Calculations on FeVO3 (Pna21) with r²SCAN+U yield an energy of formation of -2.03 eV/atom. Calculations on 2H-TaTe₂ (No. 194) with r²SCAN+D4 yield a net moment of 0.00 μB/atom. With r²SCAN+U, we obtain for FeTaO₄ (No. 109) a volume of 11.1 Å³/atom. Calculations on V₂O₅ (No. 85) with r²SCAN+U yield a density of 3.41 g/cm³. When V2O5 (Pmmn) is measured, the density is 3.357 g/cm³. With PBEsol, we obtain for TiNbC₂ (No. 123) a volume of 10.5 Å³/atom. Calculations on CdSb₂I₂ (No. 166) (temperature: 900, bands: hse06, carriers: electrons, doping: 19) with phonons at Γ and the response to a field (r²SCAN+D4) yield a static permittivity, as AMSET was given it of 10.3 and a polar phonon's effective energy of 13 meV. With r2SCAN, we obtain for PtSbAs (No. 198) a net moment of 0.00 μB/atom. Calculations on wolframite-type MgWO₄ with r²SCAN+U yield a static permittivity of 13.3. As measured, MgWO4 (P2/c) has a static permittivity of 18 (298 K, eps22 component, 5-500 kHz). Calculations on a CdBe₃Se₄(110) slab (No. 31) with r2SCAN yield an ionization energy of 6.30 eV. Calculations on Mg₂PdCuSnSb (No. 160) with r²SCAN+rVV10 yield an energy of formation of -0.42 eV/atom. With Meep, on r²SCAN+U with the gap of HSE06, we obtain for beta-Cu₂V₂O₇ a wire-grid extinction ratio at 193 nm of 41.5 dB and a wire-grid transmittance at 193 nm of 27 %. Calculations on SbAsTe₂S (No. 156) with HSE06, on the structure from r²SCAN+rVV10 yield an electronic permittivity in HSE06 of 23.25. With r2SCAN, we obtain for an Al₂Ge₂S₇(010) slab (No. 31) a surface energy of 0.24 J/m2. Calculations on Ba₃SbN (No. 194) with Meep, on r²SCAN with the gap of HSE06 yield a wire-grid extinction ratio at 248 nm of 24.3 dB and a wire-grid transmittance at 248 nm of 44 %. With r2SCAN, we obtain for Ni₂₀Cd₉ (No. 150) a volume of 14.0 Å³/atom. Calculations on Cs₂Cd₇SnSe₁₀ (No. 15) with r²SCAN+rVV10 yield a bulk modulus of 33 GPa. With r²SCAN, for the best-conducting or the mean polarisation, we obtain for NdAl2C2 (P-3m1) (remark: above a zero of ε1 at 1.87 eV that is too damped to count) an energy of the lowest plasmon for the best-conducting or the mean polarisation of 17.16 eV. Calculations on CsNdSb₄O₁₂ (No. 162) with r2SCAN yield a density of 5.47 g/cm³ and an energy above competing phases of -18 meV/atom. Calculations on Bi2ZnTiO6 (Pc) with r2SCAN yield a volume of 13.7 Å³/atom. With HSE06, we obtain for AgCuHgSiTe4 (I-4) a theoretical band gap of 1.09 eV. With r2SCAN, we obtain for Sn₃Ta₄O₁₃ (No. 160) a volume of 14.9 Å³/atom. Calculations on Cu₂Mg₂Hg₃CdGa₂Te₁₀ (No. 5) with r²SCAN+rVV10 yield a density of 6.15 g/cm³, an energy above competing phases of 23 meV/atom and a cohesive energy of 2.74 eV/atom. With r²SCAN+rVV10, we obtain for Na₂Si₂S₅ (No. 63) a net moment of 0.00 μB/atom. With HSE06, we obtain for (NS₂)(AsF₆) (No. 12) a theoretical least direct gap of 3.36 eV.